crystal  case  method  remark  result
amorphous 1:3:2 indium-gallium-zinc oxide  Zn atom (bonded to 4 O at 1.89 to 2.14 Å), defect-free, melt-quenched sample 4  r2SCAN  such values missed their lab check; a learned potential made the glass  ⁶⁷Zn quadrupole coupling C_Q (eQV_zz/h) -32.3 MHz; asymmetry η_Q of the quadrupole coupling tensor 0.50
non-crystalline InGaZnO4  Zn atom (bonded to 4 O; 3.81 Å from the defect) at an O vacancy (charge +2; the missing O was bonded to 1 Ga and 2 Zn; nearest metals Zn at 2.0 Å, Zn at 2.0 Å, Ga at 2.6 Å, Ga at 2.9 Å and In at 3.7 Å)  LAK on r²SCAN geometries  such values missed their lab check; a learned potential made the glass; includes a lasting rearrangement of the glass  ⁶⁷Zn quadrupole coupling C_Q (eQV_zz/h) -25.5 MHz
amorphous 3:2:1 indium-gallium-zinc oxide  Zn atom (bonded to 5 O; 2.55 Å from the defect) at interstitial H (charge +1; as a hydroxyl; nearest metals Ga at 2.4 Å, Zn at 2.5 Å, Ga at 3.1 Å, In at 3.2 Å and Zn at 3.7 Å)  r2SCAN  such values missed their lab check; a learned potential made the glass  ⁶⁷Zn quadrupole coupling C_Q (eQV_zz/h) 18.8 MHz; asymmetry η_Q of the quadrupole coupling tensor 0.26
amorphous 2:2:1 indium-gallium-zinc oxide  Zn atom (bonded to 4 O; 2.47 Å from the defect) at interstitial H (charge -1; as a hydroxyl; nearest metals Zn at 2.5 Å, In at 2.7 Å, In at 2.8 Å, Ga at 2.9 Å and Zn at 2.9 Å)  HSE06 on r²SCAN geometries  such values missed their lab check; a learned potential made the glass; it may ionize in a larger cell; metals trap two of the electrons, and in HSE06 such forms are almost never as stable as charge +1; includes a lasting rearrangement of the glass  ⁶⁷Zn quadrupole coupling C_Q (eQV_zz/h) -21.0 MHz
amorphous 1:1:4 indium-gallium-zinc oxide  Zn atom (bonded to 4 O and 1 H; to 4 O without the defect; 1.73 Å from the defect) at interstitial H (charge -1; as H on metal; nearest metals Zn at 1.6 Å, Zn at 1.7 Å, Zn at 2.9 Å, Ga at 3.2 Å and In at 3.5 Å)  r2SCAN  such values missed their lab check; a learned potential made the glass; usually not the lowest form at this charge; includes a lasting rearrangement of the glass  ⁶⁷Zn quadrupole coupling C_Q (eQV_zz/h) 10.8 MHz; asymmetry η_Q of the quadrupole coupling tensor 0.81
amorphous In-Ga-Zn oxide (In:Ga:Zn = 2:1:3)  Zn atom (bonded to 5 O; 3.68 Å from the defect) at an O vacancy (charge +2; the missing O was bonded to 1 In, 1 Ga and 2 Zn; nearest metals Zn at 2.1 Å, Zn at 2.2 Å, In at 2.4 Å, Ga at 2.5 Å and In at 3.0 Å)  HSE06 on r²SCAN geometries  such values missed their lab check; a learned potential made the glass  ⁶⁷Zn quadrupole coupling C_Q (eQV_zz/h) 14.3 MHz
amorphous ternary oxide containing gallium and zinc in a mole ratio of 1 to 5  Zn atom (bonded to 3 O; 3.76 Å from the defect) at interstitial H (charge +1; as a hydroxyl; nearest metals Ga at 2.3 Å, Zn at 2.6 Å, Ga at 2.7 Å, Zn at 2.9 Å and Zn at 3.1 Å)  r2SCAN  such values missed their lab check; a learned potential made the glass  ⁶⁷Zn quadrupole coupling C_Q (eQV_zz/h) 49.2 MHz; asymmetry η_Q of the quadrupole coupling tensor 0.68
amorphous 5:1:6 indium-gallium-zinc oxide  Zn atom (neighbours O at 1.96, 1.99 and 2.01 Å; H at 1.75 Å; nearest metal Zn at 3.23 Å; 1.75 Å from the defect) at an O vacancy holding one H (charge +1; as H on metal; the missing O was bonded to 1 In, 1 Ga and 2 Zn; nearest metals Zn at 1.9 Å, In at 2.0 Å, Ga at 2.9 Å, Zn at 3.5 Å and Zn at 3.6 Å)  LAK on r²SCAN geometries  such values missed their lab check; a learned potential made the glass; includes a lasting rearrangement of the glass  ⁶⁷Zn quadrupole coupling C_Q (eQV_zz/h) -20.6 MHz; asymmetry η_Q of the quadrupole coupling tensor 0.69
amorphous ternary oxide containing indium and zinc in a mole ratio of 1 to 1  Zn atom (bonded to 4 O; 3.84 Å from the defect) at interstitial H (charge -1; as H on metal; nearest metals Zn at 1.7 Å, In at 1.8 Å, In at 3.1 Å, Zn at 3.1 Å and In at 3.3 Å)  HSE06 on r²SCAN geometries  such values missed their lab check; a learned potential made the glass; usually not the lowest form at this charge; includes a lasting rearrangement of the glass  ⁶⁷Zn quadrupole coupling C_Q (eQV_zz/h) 25.7 MHz
amorphous ternary oxide containing indium and zinc in a mole ratio of 1 to 5  Zn atom (bonded to 4 O; 3.36 Å from the defect) at interstitial H (charge -1; as H on metal; nearest metals Zn at 1.6 Å, In at 2.1 Å, Zn at 2.6 Å, Zn at 3.2 Å and Zn at 3.2 Å)  LAK on r²SCAN geometries  such values missed their lab check; a learned potential made the glass; usually not the lowest form at this charge  ⁶⁷Zn quadrupole coupling C_Q (eQV_zz/h) -14.0 MHz
amorphous 2:1:1 indium-gallium-zinc oxide  Zn atom (bonded to 4 O; 3.34 Å from the defect) at an O vacancy (charge +2; the missing O was bonded to 1 In and 2 Ga; nearest metals In at 2.0 Å, Ga at 2.6 Å, Ga at 2.7 Å, Zn at 3.1 Å and Zn at 3.3 Å)  HSE06 on r²SCAN geometries  such values missed their lab check; a learned potential made the glass  ⁶⁷Zn quadrupole coupling C_Q (eQV_zz/h) -35.3 MHz
amorphous ternary oxide containing gallium and zinc in a mole ratio of 1 to 2  Zn atom (bonded to 4 O; 3.39 Å from the defect) at an O vacancy holding one H (charge +1; as H on metal; the missing O was bonded to 2 Ga and 1 Zn; nearest metals Ga at 1.7 Å, Zn at 2.9 Å, Ga at 3.0 Å, Zn at 3.4 Å and Zn at 3.4 Å)  r2SCAN  such values missed their lab check; a learned potential made the glass  ⁶⁷Zn quadrupole coupling C_Q (eQV_zz/h) -40.2 MHz; asymmetry η_Q of the quadrupole coupling tensor 0.11
amorphous 1:3:6 indium-gallium-zinc oxide  Zn atom (neighbours O at 1.82, 1.89 and 1.97 Å; nearest metal Ga at 2.81 Å; 2.3 Å from the defect) at an O vacancy (charge +2; the missing O was bonded to 4 Zn; nearest metals Zn at 2.2 Å, Zn at 2.3 Å, Zn at 2.5 Å, Zn at 2.6 Å and Zn at 2.7 Å)  HSE06 on r²SCAN geometries  such values missed their lab check; a learned potential made the glass  ⁶⁷Zn quadrupole coupling C_Q (eQV_zz/h) 53.0 MHz; asymmetry η_Q of the quadrupole coupling tensor 0.67
amorphous 2:1:2 indium-gallium-zinc oxide  Zn atom (bonded to 4 O; 3.24 Å from the defect) at interstitial H (charge -1; as a hydroxyl; nearest metals Zn at 2.6 Å, In at 2.7 Å, In at 2.7 Å, Zn at 2.9 Å and In at 2.9 Å)  r2SCAN  such values missed their lab check; a learned potential made the glass; it may ionize in a larger cell; metals trap two of the electrons, and in HSE06 such forms are almost never as stable as charge +1  ⁶⁷Zn quadrupole coupling C_Q (eQV_zz/h) 18.5 MHz; asymmetry η_Q of the quadrupole coupling tensor 0.72
amorphous ternary oxide containing indium and zinc in a mole ratio of 1 to 3  Zn atom (bonded to 4 O; 3.93 Å from the defect) at an O vacancy (charge 0; the missing O was bonded to 1 In and 3 Zn; nearest metals Zn at 1.8 Å, Zn at 1.8 Å, Zn at 1.8 Å, In at 2.2 Å and Zn at 3.1 Å)  HSE06 on r²SCAN geometries  such values missed their lab check; a learned potential made the glass; includes a lasting rearrangement of the glass  ⁶⁷Zn quadrupole coupling C_Q (eQV_zz/h) 20.2 MHz
amorphous 3:1:2 indium-gallium-zinc oxide  Zn atom (bonded to 3 O; to 4 O without the defect; 1.58 Å from the defect) at an O vacancy (charge 0; the missing O was bonded to 3 In and 1 Zn; nearest metals Zn at 1.6 Å, In at 1.9 Å, In at 2.5 Å, In at 2.9 Å and In at 3.1 Å)  r2SCAN  such values missed their lab check; a learned potential made the glass; it may ionize in a larger cell  ⁶⁷Zn quadrupole coupling C_Q (eQV_zz/h) 21.9 MHz; asymmetry η_Q of the quadrupole coupling tensor 0.34
amorphous 4:2:3 indium-gallium-zinc oxide  Zn atom (bonded to 5 O; 3.83 Å from the defect) at interstitial H (charge -1; as H on metal; nearest metals Zn at 1.6 Å, In at 1.9 Å, In at 2.4 Å, In at 3.1 Å and In at 3.2 Å)  r2SCAN  such values missed their lab check; a learned potential made the glass; usually not the lowest form at this charge; includes a lasting rearrangement of the glass  ⁶⁷Zn quadrupole coupling C_Q (eQV_zz/h) 13.8 MHz; asymmetry η_Q of the quadrupole coupling tensor 0.60
amorphous 5:1:3 indium-gallium-zinc oxide  Zn atom (bonded to 5 O; to 4 O without the defect; 2.86 Å from the defect) at interstitial H (charge -1; as a hydroxyl; nearest metals Zn at 2.7 Å, In at 2.8 Å, In at 2.8 Å, In at 2.8 Å and Zn at 2.9 Å)  HSE06 on r²SCAN geometries  such values missed their lab check; a learned potential made the glass; it may ionize in a larger cell; metals trap two of the electrons, and in HSE06 such forms are almost never as stable as charge +1; includes a lasting rearrangement of the glass  ⁶⁷Zn quadrupole coupling C_Q (eQV_zz/h) -12.1 MHz
amorphous In-Ga-Zn oxide (In:Ga:Zn = 1:1:2)  Zn atom (bonded to 4 O; 2.57 Å from the defect) at interstitial H (charge +1; as a hydroxyl; nearest metals Zn at 2.5 Å, Zn at 2.6 Å, Zn at 2.6 Å, Zn at 2.9 Å and Zn at 3.0 Å)  LAK on r²SCAN geometries  such values missed their lab check; a learned potential made the glass; includes a lasting rearrangement of the glass  ⁶⁷Zn quadrupole coupling C_Q (eQV_zz/h) 24.7 MHz
amorphous ternary oxide containing indium and zinc in a mole ratio of 1 to 2  Zn atom (bonded to 4 O; 3.88 Å from the defect) at an O vacancy (charge +2; the missing O was bonded to 3 In and 2 Zn; nearest metals Zn at 2.2 Å, In at 2.4 Å, In at 2.4 Å, Zn at 2.4 Å and In at 2.6 Å)  LAK on r²SCAN geometries  such values missed their lab check; a learned potential made the glass  ⁶⁷Zn quadrupole coupling C_Q (eQV_zz/h) 23.3 MHz
amorphous In-Ga-Zn oxide (In:Ga:Zn = 10:1:1)  Zn atom (bonded to 5 O; 3.59 Å from the defect) at interstitial H (charge -1; as H on metal; nearest metals In at 1.8 Å, In at 2.1 Å, In at 2.9 Å, In at 2.9 Å and In at 3.2 Å)  HSE06 on r²SCAN geometries  such values missed their lab check; a learned potential made the glass; usually not the lowest form at this charge  ⁶⁷Zn quadrupole coupling C_Q (eQV_zz/h) 22.2 MHz
amorphous 1:2:1 indium-gallium-zinc oxide  Zn atom (bonded to 4 O at 1.93 to 2.03 Å), defect-free, melt-quenched sample 4  r2SCAN  such values missed their lab check; a learned potential made the glass  ⁶⁷Zn quadrupole coupling C_Q (eQV_zz/h) 36.6 MHz; asymmetry η_Q of the quadrupole coupling tensor 0.39